Simulation summary

As measured, CdTe (zincblende, F-43m) has a hole mass of 0.66 m_e. Calculations on hexagonal CdTe with PBEsol yield a hole mass (harmonic mean over directions) of 0.171 m_e. Calculations on TaRe₂S₃Se₃ (space group Cm) with rev-vdW-DF2 yield a volume of 19.5 Å³/atom.